## Br₆MnPuTl (space group P3̄1c)
r2SCAN+U results
total magnetic moment per atom: 0.0 μB per atom

## AcLiN₄Np₂ (space group Cmcm)
DFT (r2SCAN) results
total magnetic moment per atom: 0.0 μB per atom

## Co₂O₇P₂ (space group P2₁/c)
r2SCAN+U results
total magnetic moment per atom: 0.0 μB per atom

## B₂Co₅La₂Mg (space group P4/mbm)
DFT (r2SCAN) results
total magnetic moment per atom: 0.1 μB per atom

## CdCl₆KTi (space group C2/c)
r2SCAN+U+rVV10 results
total magnetic moment per atom: 0.0 μB per atom

## CrPd₂Se₄ (space group P4₁22)
DFT (r2SCAN) results
total magnetic moment per atom: 0.0 μB per atom

## Am3TaO6Cl3 (space group P63/m)
DFT (r2SCAN) results
total magnetic moment per atom: 1.3 μB per atom

## CuGe₄O₁₂Y₂ (space group P1̄)
DFT (r2SCAN) results
total magnetic moment per atom: 0.1 μB per atom

## Ba₂Cl₈CrK (space group P1̄)
r2SCAN+U+rVV10 results
total magnetic moment per atom: 0.0 μB per atom

## CsMnUS4 (space group P21/m)
r2SCAN+rVV10 results
total magnetic moment per atom: 0.9 μB per atom

## CaCuO2 (space group Cmmm)
r2SCAN+U results
total magnetic moment per atom: 0.0 μB per atom

## YbSb2O4Cl (space group P4/mmm)
DFT (r2SCAN) results
total magnetic moment per atom: 0.0 μB per atom

## AuI₆V (space group C2/m)
r2SCAN+U+rVV10 results
total magnetic moment per atom: 0.0 μB per atom

## LaO₁₂Ta₄ (space group Im3̄m)
DFT (r2SCAN) results
total magnetic moment per atom: 0.1 μB per atom

## Ni3Au5 (space group Cmmm)
DFT (r2SCAN) results
total magnetic moment per atom: 0.0 μB per atom

## Ag₃Hf₂Pd (space group P4mm)
DFT (r2SCAN) results
total magnetic moment per atom: 0.0 μB per atom